Calculated properties

[PET-MAD-S 1.6 (machine-learned potential)] monoclinic ordered Si0.5Sn0.125Ge0.375 [P21/m]: E_mix (ref. SiSn and SiGe, both R-3m) = 18.42 meV per atom